First-principles data

* V_O with added N near the a-Al<sub>2</sub>O<sub>3</sub>/a-InGaZn<sub>4</sub>O<sub>7</sub> interface, 1.0 Å from interface 1 on the amorphous InGaZn<sub>4</sub>O<sub>7</sub> side: TASK (remark: one site in one model; a metastable level in HSE06; the glass itself may hold the carrier; a nearby site is lower; a lower state of another sort isn't counted; includes a wider rearrangement of the stack; an unsure charge correction; the same calculation in HSE06 missed its lab check) thermodynamic transition level ε(+5/+4) relative to the valence band maximum of amorphous InGaZn<sub>4</sub>O<sub>7</sub> 0.60 eV
* N-on-O substitutional defect near the amorphous HfO<sub>2</sub>/amorphous InGaZn<sub>4</sub>O<sub>7</sub> heterointerface, interface 2, depth 1.9 Å into a-InGaZn<sub>4</sub>O<sub>7</sub>, CN(Ga) = 1, CN(In) = 1, CN(Zn) = 2: r2SCAN (remark: one site in one model; one charge is only metastable; the glass itself may hold the carrier; includes a wider rearrangement of the stack; not converged with the cell's size; the same calculation in HSE06 missed its lab check) thermodynamic transition level ε(+3/+2) relative to the valence band maximum of amorphous InGaZn<sub>4</sub>O<sub>7</sub> 2.14 eV, thermodynamic transition level ε(+1/0) relative to the valence band maximum of amorphous InGaZn<sub>4</sub>O<sub>7</sub> -0.13 eV